Simulation summary

crystal, space group, system, functional, remark, result, lab value
Pd2Si, P-62m, "(10-10) surface, 5.6 Å film", PBEsol, -, work function 4.79 eV, Pd2Si (P-62m): work function 5.1 eV
B2 IrAl, Pm-3m, "Fe substituting for Al, 1 in 16", PBEsol, doubtful, density of states within about 0.4 eV of the Fermi level 0.299 states/eV per atom; spin polarisation near the Fermi level -29.69 %, -
rhombohedral ordered InSe0.5S0.5, R3m, -, RPBE+D3, -, computed band gap 0.61 eV, -
trigonal CuNiTe2, P-3m1, -, PBE, -, lowest optical phonon at the zone centre (negative if imaginary) 88.99 cm⁻¹, -